Calculated properties

At the transition-state theory on HSE06-D3(BJ)//r2SCAN+rVV10 level, tricarbonyl(trimethylenemethane)ruthenium adsorbed on amorphous SiO2 with 4.1 F per nm² (1.45 nm² cell) (remark: not checked against measurements; one patch of a glass that a learned potential made; the slab has a lower form) shows an Ea(molecular desorption, 250 °C) in the Arrhenius rate law of 0.66 eV, a log10[k_des,mol (s⁻¹)] at 150 °C of 9.4, a log10[k_des,mol (s⁻¹)] at 250 °C of 10.9, a log10[k_des,mol (s⁻¹)] at 350 °C of 11.9 and a log10[k_des,mol (s⁻¹)] at 450 °C of 12.6.